Computed values

compound  symmetry  functional  average bond length from Ti to its 10 closest atoms [Å]  average bond length from Ta to its 10 closest atoms [Å]
Ti₃TaGe₂Si₆  C2, monoclinic  DFT (PBE)  2.714  2.733